DFT results

compound, space group, system, theory, remark, result
SiC (silicon carbide), "P63mc, No. 186", "interstitial He at the (4,1) stacking fault on the (0001) plane, polytype: 4H, Zhdanov order: toward the Si face, charge: 0, reference: same defect at its lowest-energy bulk site", r2SCAN (VASP), not checked against measurements, site energy E_site for a position adjacent to 4 Si and offset 9.1 Å from the middle of the fault toward the anion-polar face 0.596 eV
additional indium atom in the amorphous WN matrix, -, "initially placed in the largest voids and relaxed, averaged over sites", r2SCAN, a learned potential made the glass, Bader charge of In at rest 0.77 e; QTAIM atomic volume of In at the equilibrium position 16.3 Å³; magnetic moment of In at rest 0.0 Bohr magnetons; nearest-neighbor distance of In in the relaxed structure 2.26 Å
the 180° domain wall on (100) in tetragonal Pb0.833Ca0.167TiO3, -, one random arrangement of 180 sites, r2SCAN on r2SCAN+rVV10 geometries, not checked against measurements, γDW 240 mJ/m²; average barrier to domain-wall displacement by one step with the wall constrained to stay planar 182 mJ/m²
"In-Ga-Zn oxide (amorphous, 2:1:2 metal atomic ratio)", -, "In atom (neighbours O at 2.06, 2.06, 2.20, 2.23 and 2.28 Å; nearest metal Zn at 2.98 Å; 7.25 Å from the defect) at an O vacancy holding one H (charge 0; as H on metal; the missing O was bonded to 2 In and 2 Zn; nearest metals Zn at 1.9 Å, In at 2.1 Å, In at 2.3 Å, Zn at 2.4 Å and Ga at 2.7 Å)", r2SCAN, a learned potential made the glass; it may ionize in a larger cell; this form is never the stable one in HSE06, l = 0 component of the spin population in the atom's PAW augmentation sphere 0.003 electrons; on-site p spin magnetisation within the PAW radius 0.001 electrons; d-projected spin population within the atomic PAW sphere 0.000 electrons
gas-phase dissociative ionization e⁻ + Al(acac)2 → Al(acac)⁺ + acac + 2 e⁻, -, acac: acetylacetonato, PBE0-D3(BJ)//ωB97X-D3(BJ), not checked against measurements, thermodynamic threshold energy at 0 K 11.45 eV
adsorbate-free Cu(111), -, "Cl atom (in Al2Cl5; bonded to Al, and to Cu of the surface; one of 2 alike) of reacted Al2Cl6 (split into Al2Cl5 (on Cu) and Cl (on Cu)), adsorbed at a surface density of 1.14 × 10¹⁴ per cm²", r2SCAN+rVV10, other products may be lower, Cl–Al bond length 2.18 Å; length of the Cl-Cu bond to the substrate 2.69 Å; perpendicular height above the outermost heavy atom of the adsorbate-free substrate 2.7 Å
"MeSH adsorbed on Mo(110), with half a layer of O in threefold hollows (2×1)", -, "coverage 0.89 per nm², reacted: split into CH3S (on Mo) and H (on Mo), 1 S-H bond opened", vdW-DF2, not checked against measurements; other products may be lower, adsorption energy of the reacted state relative to the gas-phase molecule (negative if exothermic) -1.37 eV
gas-phase reaction Co(iPr-amd)2 + HF → CoF(iPr-amd) + HiPr-amd, -, "iPr-amd: N,N'-diisopropylacetamidinato", PBE0-D3(BJ), not checked against measurements; the saddle lies below the separated products; the reactants first form a complex; the barrier from the reactants' complex may be much higher, "Δ‡H (one step, 298 K, from separated reactants) -44.8 kJ mol⁻¹; single-step activation entropy from isolated reactants at T = 298 K, p = 1 bar -162 J/(mol K)"
first saddle point on the reaction path for Si–O bond rupture by H2SO4 in water-solvated Si(OH)2F-OSiH3 (cluster model for SiO2), -, "3 further explicit waters, etchant at 1 mol/L, its parts already together, associative path; at this point: Si-O forms", ωB97M-V/SMD//B3LYP-D4, -, Wiberg index of the scissile Si–O bond to the leaving group 0.74; net atomic charge of the silicon centre from intrinsic atomic orbitals 1.97 e; IAO atomic charge on the departing O atom -1.02 e; forming-bond Si–O Wiberg index 0.21
a single Ru adatom on one layer of pseudomorphic Nb on Ta(110), -, -, r2SCAN+rVV10, the added element's arrangement is assumed, "d_min(adatom–Nb) at the saddle point of the lowest-energy hopping path 2.34 Å; transition-state height above the clean surface's topmost atom, for the lowest-barrier hop 1.74 Å; Bader charge at the transition state for the most favourable hop -0.88 e; adatom local spin magnetic moment, magnitude, by Hirshfeld analysis at the saddle of the minimum-barrier hop 0.00 Bohr magnetons"
COOH* on Ru(10-15), -, -, r2SCAN+rVV10//rev-vdW-DF2, the same calculation in rev-vdW-DF2 missed its lab check, "ΔEf (vs. H2O(g), CH4(g), H2(g)) 0.87 eV"
gaseous SiH2(NH2)2, -, name: diaminosilane, B2GP-PLYP-D3(BJ)//ωB97X-D3(BJ), not checked against measurements, first vertical ionization energy 9.62 eV; adiabatic IP 8.97 eV
"hydroxylated α-Al2O3(0001), with 15.3 bridging OH per nm²", -, "reaction O-SiMe2(NMe2)* + H2O → O-SiMe2(OH)* + HNMe2 (co-reactant's ligand exchange; following O-H* + SiMe2(NMe2)2 → O-SiMe2(NMe2)* + HNMe2; the grafted Si is bonded to one O of the surface), 1.37 nm² cell", transition-state theory on r2SCAN+rVV10, this method missed its lab check on barriers, "log rate (base 10, s⁻¹ per free site) with the gas at 1 Torr as the initial state, at 100 °C -12.0; log rate (base 10, s⁻¹ per free site) with the gas at 1 Torr as the initial state, at 200 °C -9.1; log rate (base 10, s⁻¹ per free site) with the gas at 1 Torr as the initial state, at 300 °C -7.3; log rate (base 10, s⁻¹ per free site) with the gas at 1 Torr as the initial state, at 400 °C -6.0; log10 k_ads→TS (k in s⁻¹) at 100 °C -9.9; log10 k_ads→TS (k in s⁻¹) at 200 °C -5.4"
gas-phase reaction W((CH3)3CN)2(N(CH3)2)2 → W((CH3)3CN)(N(CH3)2)2 + (CH3)3CN, -, -, ωB97M-V//PBE0-D3(BJ), "not checked against measurements; a species has a lower, rearranged form", reaction enthalpy at 298 K 503.7 kJ mol⁻¹
Si vacancy close to the interface of a Si0.75Ge0.25 epilayer pseudomorphically strained to Si(001), -, "2.1 Å from interface 1 on the Si0.75Ge0.25 side, site with 4 Si neighbors", HSE06, one site in one model; one charge is only metastable; a nearby site is lower; a lower state of another sort isn't counted; this method missed its lab check, vertical charge transition level above the Si0.75Ge0.25 VBM (charge +2 → +1) -0.07 eV; lattice relaxation energy following the vertical +2 → +1 transition 0.16 eV; mass-weighted structural difference between the equilibrium geometries in charge states +2 and +1 3.4 amu^½ Å
Ag adsorbed on free-standing monolayer 1T-SnS2, -, -, r2SCAN+rVV10 with spin–orbit coupling, depends on the cell's size; a carrier spreads over the cell; such values missed their lab check, (+/0) charge transition level above the VBM 1.48 eV; (+/0) charge transition level below the CBM 0.48 eV; CTL (+1/0) w.r.t. vacuum -5.63 eV
InAl7N8, "Cm, No. 8", "Ru on the Al site, ordered alloy, 4b site with 4 N nearest neighbors at an average distance of 1.90 Å, chemical potentials set to those of the pure elements", HSE06, a hybrid suits this metal reservoir poorly; not checked against measurements, "defect formation energy with EF halfway between the VBM and CBM 5.86 eV; energetically most favorable charge state, Fermi level halfway between VBM and CBM 1 e; formation energy (charge +2, Fermi level at VBM) 2.78 eV; formation energy (charge +1, Fermi level at VBM) 3.59 eV; formation energy (charge 0, Fermi level at VBM) 6.04 eV; formation energy (charge -1, Fermi level at VBM) 9.24 eV"
"Hf0.5Zr0.5O2 (Pbcn, SG 60) with magnesium at 3.12% of cation sites, charge neutrality being kept by oxygen vacancies at 1.56% of oxygen sites", -, "no applied stress, one SQS realization with cell contents Zr16Hf15MgO63", r2SCAN+rVV10, -, effective coordination number around Mg 4.9; average length of bonds to Mg 2.037 Å; effective coordination number around Hf 5.7; average length of bonds to Hf 2.078 Å; effective coordination number around Zr 5.7; average length of bonds to Zr 2.092 Å
solid Ti(C8H11)2Cl2 (C8H11 has SMILES Cc1c[c-](C)cc1C), -, "molecular crystal, space group C2/c, Z = 2 in the primitive cell", r2SCAN+rVV10//rev-vdW-DF2, the same calculation in rev-vdW-DF2 missed its lab check on differences between like compounds, "E_sub (no ZPE or thermal corrections) 144.3 kJ mol⁻¹; molar enthalpy of sublimation at T = 298 K, taken as the electronic sublimation energy minus 2RT 139.4 kJ mol⁻¹"
heavily Ti-doped In2O3 (Ia-3) with 3.12% substitution on the In sublattice (9.5×10²⁰ cm⁻³), -, "charge-neutral periodic doping, site bonded to 6 oxygen atoms, cell fixed to the undoped r2SCAN lattice, dopant site symmetry 2, no spin-orbit interaction", HSE06 on r2SCAN geometries, not checked against measurements, calculated undoped host band gap 2.587 eV
"O-deficient, Ba-doped monoclinic ZrO2 (P21/c), 3.12% of cation sites holding Ba and 1.56% of O sites empty for charge neutrality", -, "no applied stress, one SQS realization with cell contents Zr31BaO63", r2SCAN+rVV10, not checked against measurements, total energy difference with respect to the polar Pca2_1 polymorph -20.3 meV per formula unit
"aqueous conversion of [GaF5]²⁻ (trigonal bipyramidal, singlet) to [GaF5(H2O)]²⁻ (octahedral, singlet)", -, equation balanced using liquid H2O, r2SCAN-D4/SMD//B3LYP-D4 with no outer waters, not checked against measurements, standard free energy change ΔG° at 25 °C 7.8 kJ mol⁻¹
bare C54-TiSi2(001), -, "reaction MoO2Br2 → MoO2* + Br* + Br* (in which further bonds part too), 1.57 nm² cell, gas at 10 Pa", transition-state theory on optB88-vdW//r2SCAN+rVV10, r2SCAN+rVV10 missed its lab check on sticking probabilities; a lower path may exist; includes a rearrangement of the surface; its electronic state is in doubt; other bonds change too; the slab has a lower form, "log10 of the site-normalised net rate (s⁻¹) at 150 °C, parallel reactions not considered 4.2; log10 of the site-normalised net rate (s⁻¹) at 250 °C, parallel reactions not considered 4.1; log10 of the site-normalised net rate (s⁻¹) at 350 °C, parallel reactions not considered 4.1; log10 of the site-normalised net rate (s⁻¹) at 450 °C, parallel reactions not considered 4.0"
interstitial fluorine in amorphous indium gallium zinc oxide (In:Ga:Zn = 3:1:2), -, "fluoride site in the -1 state, F–cation distances 2.22 Å (Ga), 2.28 Å (In), 2.44 Å (In), EF at the CB edge, vs. ½F2", HSE06 (relaxed in HSE06), a learned potential made the glass; not checked against measurements; one site in one model; includes a lasting rearrangement of the glass, E_f (q = -1) -3.26 eV